Computed values

Within DD-PBE0 on HSE06 geometries, the Sn_Hf–Sr_Hf center in baddeleyite-type hafnium(IV) oxide (charge -1, spin 1/2, about C1 symmetry, nucleus: Hf with 7 O at 1.98 to 2.33 Å, 2.19 Å from the atom with the most spin) (remark: this charge is never the stable one) is found to have a net spin on the atom (in its Voronoi cell) of -0.014 electrons.